Computed values

AlCl2F(ads) → AlClF(ads) + Cl(ads) on IrAl(110) with mixed Al/Ir termination | optB88-vdW//rev-vdW-DF2 (remark: the same calculation in rev-vdW-DF2 missed its lab check) | activation barrier from the adsorbed reactant: 0.38 eV | energy of the transition state relative to the gas-phase reactant: -1.86 eV
Sc-doped tetragonal (P42/nmc) Hf0.5Zr0.5O2 with Sc on 6.25% of cation sites and compensating vacancies on 1.56% of O sites, εxx = εyy = -3% referred to the polar phase's (111) plane, this phase's own lowest-energy orientation, one SQS realization, Hf15Zr15Sc2O63 | r2SCAN+rVV10 (remark: the tetragonal cell is distorted, and is tetragonal only on average) | effective coordination number of O: 3.3 | mean bond length of O: 2.127 Å
Cu in Fm-3m, [111] compression with full transverse and shear relaxation | r2SCAN | transverse strain (along [1-10], at 12% compressive strain): 5.5 %
polar orthorhombic (Pca21) ZrO2 with La on 6.25% of the cation sites and Ta on 6.25% of the cation sites, (001) film at 0% biaxial strain, one quasi-random Zr28La2Ta2O64 cell | HSE06 on r2SCAN+rVV10 geometries (remark: not checked against measurements) | theoretical band gap (counting any defect levels): 5.22 eV